Computed values

We ran SCAN+rVV10 on a neutral Sb vacancy in tetragonal Au2Y5Sb [No. 140] (32-atom supercell, referenced to the pure elements) (remark: doubtful: it includes the strain energy of another functional's geometry) and found that its ΔEf is 3.93 eV.

We ran SevenNet-l3i5 (machine-learned potential) on a neutral Cu interstitial in CsAgCl2 [P4/nmm] (32-atom cell, from the pure elements) and found that its ΔEf is 1.04 eV.

When a neutral S vacancy in cubic Mn2GeS4 [No. 227] (28-atom supercell, referenced to the pure elements) is calculated with DFT-r2SCAN, the ΔEf is 1.37 eV.

We ran DFT-r2SCAN on a neutral Zn-on-Ir antisite defect in orthorhombic Zn3AuIr2 [No. 65] (24-atom supercell, referenced to the pure elements) and found that its ΔEf is 0.51 eV.